DFT results

* MgZn2SeTe2 (Imm2): CHGNet 0.3.0 (machine-learned potential) cell volume per atom 28.8 Å3/atom